First-principles data

We ran r2SCAN+rVV10 on a Li-on-Zn substitution (LiZn) (site 1 of 2) in Zn2Cd3BeTe6 (P1, triclinic) (sublattice concentration 1/4) and found that its theoretical widest gap near the Fermi level is 1.667 eV and its theoretical gap between filled and empty levels is 0.000 eV.
We ran r2SCAN+rVV10 on a two-dimensional crystal of ZrTe2 (P6_3mc, hexagonal) (2-layer-thick film) and found that its density of states within about 0.2 eV of the Fermi level is 0.251 states/eV per atom.
When the (10-10) face of Mg2K2Si2O7 (P-31m, trigonal) (slab thickness = 8.8 Å) is calculated with r2SCAN+rVV10, the ionization energy is 4.44 eV.
When La substituting for Hf (site 1 of 2) in HfSnS4 (P3m1) (1 in 6) is calculated with r2SCAN+D3(BJ), the substitution energy is 0.81 eV.
We ran MS0 on Al3Ni2Pd (P4/mmm, tetragonal) and found that its density of states within about 0.2 eV of the Fermi level is 0.384 states/eV per atom.
We ran r2SCAN on N substituting for S in Rb2TaSCl5 (I4mm) (1 in 4) and found that its lattice constant a is 7.043 Å, its lattice constant c is 10.30 Å, its mean distance from the doped site to its nearest neighbour is 1.766 Å and its change in volume per atom is -1.183 %.
When an I-on-S substitution (IS) (site 3 of 3) in PtHf2S6 (P-3m1, trigonal) (sublattice concentration 1/24) is calculated with PET-OMat-S+D3(BJ) (machine-learned potential), the substitution energy is 0.83 eV.
When a neutral native Ir interstitial (Ir_i) in In2PdIrBa (P4/nmm, tetragonal) (cell size N_atoms = 30) is calculated with r2SCAN, the largest shift of a host atom is 0.443 Å.